Simulation summary

* YLaNa$_2$S$_4$ [P2/m]: r²SCAN + spin-orbit coupling SOC-corrected r2SCAN band gap 2.76 eV
* Zr$_2$BaNaF$_{11}$ [I4$_1$/a]: r²SCAN + spin-orbit coupling SOC-corrected r2SCAN band gap 6.67 eV
* HgYTlS$_3$ [Cmcm]: r²SCAN + spin-orbit coupling SOC-corrected r2SCAN band gap 1.72 eV
* C$_{15}$H$_{11}$AgCl$_3$N$_5$O$_3$ [P$\bar{1}$]: r²SCAN + spin-orbit coupling SOC-corrected r2SCAN band gap 1.75 eV
* AlNbO4 [Pnc2]: r²SCAN + spin-orbit coupling SOC-corrected r2SCAN band gap 3.53 eV
* Ca$_2$Fr$_3$I$_2$Br$_5$ [I4/mmm]: r²SCAN + spin-orbit coupling SOC-corrected r2SCAN band gap 4.43 eV
* C$_{11}$H$_{12}$O$_7$S [P2$_1$/m]: r²SCAN + spin-orbit coupling SOC-corrected r2SCAN band gap 3.51 eV
* BiRb$_5$O$_4$F$_2$ [Amm2]: r²SCAN + spin-orbit coupling SOC-corrected r2SCAN band gap 2.59 eV